Relaxed structures from a DFT study of the aqueous cleavage of the Al-O bond of AlF2(H2O)-OAl(OH)2(H2O) (a cluster model of Al2O3) by OH⁻; 3 further explicit waters, hydrolysis

They can include metastable forms and fragments. Learned potentials proposed many of the starting structures.

The reactants' complex (2 Al, 2 F, 13 H and 9 O atoms, charge -1, singlet), relaxed in B3LYP-D4 in a continuum of water:
26
pbc="F F F"
O -0.458 0.932 3.224
Al 0.589 0.323 1.972
O 1.991 1.383 1.76
O 1.179 -1.339 2.109
O -0.227 0.229 0.375
Al 0.452 -0.17 -1.383
O -0.935 -1.338 -1.695
F -0.363 1.295 -2.055
F 1.375 -0.543 -2.852
O 2.025 1.046 -0.881
O -2.466 1.687 -0.422
O -3.417 -0.842 -1.029
O 1.519 -1.648 -0.474
H -1.252 0.43 3.448
H 1.899 2.313 2.007
H 1.907 -1.527 2.717
H 2.458 -1.664 -0.712
H -2.955 0.848 -0.598
H -2.466 -1.079 -1.283
H 2.131 1.254 0.095
H -1.059 0.747 0.295
H -1.813 1.724 -1.156
H -0.875 -1.781 -2.551
H -3.61 -1.372 -0.241
H 1.484 -1.654 0.532
H 2.889 0.745 -1.198
